First-principles data

Compound & Symmetry & Case & Theory & Average volume per atom [Å^3/atom] \\
\hline
AlLu3Ru2 & P4/mmm, tetragonal & (001) biaxial strain, ε = -3.6% & PET-OMAD-S (machine-learned potential) & 18.5 \\